## C4H8N10O8 in P-1, triclinic, (001) plane strained biaxially by -1.5%
r²SCAN+D3(BJ) results
elastic strain energy: 0.664 meV/atom
direction-averaged in-plane stress σip (positive for tension): -0.698 GPa

## BaCaMnCoO5 in I4/mmm, tetragonal, +2% axial strain in the [001] direction
r2SCAN results
mean density of states in a window of roughly ±0.4 eV centred on EF: 0.220 states/eV per atom
spin polarization around the Fermi energy: -56.05 %
max. atomic spin moment ms: 3.343 μB
elastic strain energy: 0.771 meV/atom
applied uniaxial stress (σ > 0 for tension): 2.080 GPa